Simulation summary

- a single Ga adatom on Si(111), with one F on each top Si atom: r2SCAN+rVV10 (remark: may depend on the cell and k-mesh; an idealized termination) distance to the nearest F atom (at the easiest hop's saddle) 2.24 Å, height above the clean surface's outermost atom (at the easiest hop's saddle) 1.36 Å, magnitude of its Hirshfeld spin moment (at the easiest hop's saddle) 0.00 μB